First-principles data

| formula | system | functional | remark | nuclear quadrupole coupling constant C_Q of ⁷¹Ga [MHz] |
|---|---|---|---|---|
| low-density amorphous InGaZnO4 (5.53 g/cm³) | Ga atom (bonded to 5 O; 3.34 Å from the defect) at an O vacancy holding two H (charge 0; as two H on metals; the missing O was bonded to 1 In and 2 Ga; nearest metals Ga at 1.6 Å, In at 2.2 Å, Ga at 2.5 Å, Zn at 2.9 Å and Ga at 3.6 Å) | HSE06 on r²SCAN geometries | such values missed their lab check; a learned potential made the glass | 20.8 |